Formula  Symmetry  Functional  Result
YLu3Sb2Te2  Cm  HISS  calculated VBM–CBM gap 0.00 eV
Y3Zn2In  P4/mmm  hybrid DFT (HSE06)  average volume per atom 24.2 Å3/atom